At the PET-OMAD-S (machine-learned potential) level, L11 AgSbTe2 (11-20) (8.6 Å film) shows a surface energy of 0.39 J/m2.
According to PET-OMat-S+D3(BJ) (machine-learned potential), BiSbSe2Te (R3m) has an energy of formation of -0.25 eV/atom.
At the PBE level, a neutral Al vacancy in ZnAl (R-3m) (50-atom cell, Zn-rich) shows a defect formation energy of 0.63 eV.
According to r2SCAN, GaAl3SbAs3 (Amm2) has a density of 4.216 g/cm³, a mean distance to the nearest neighbour of 2.487 Å, a lattice constant a of 4.106 Å, a lattice constant b of 8.216 Å, a lattice constant c of 11.61 Å and a mean distance from As to its 4 nearest neighbours of 2.488 Å.
At the PBE+D3(BJ) level, Cd2AsI (P3m1) shows a volume of 33.2 Å³/atom.
According to PBE, Ni2AlAs (Pmn21) has a lowest optical phonon at the zone centre (negative if imaginary) of 113.0 cm⁻¹.
At the PBE+D3(BJ) level, the Br_Te defect (site 2 of 2) in mitrofanovite Pt3Te4 (1 in 16) shows a lattice constant a of 3.992 Å, a lattice constant c of 34.97 Å, a mean distance from the doped site to its 3 nearest neighbours of 2.735 Å and a change in volume per atom of -0.083 %.
At the PBE level, CoNiGeSi (001) (P21/m) (11.7 Å film) shows a density of states within about 0.2 eV of the Fermi level of 0.614 states/eV per atom.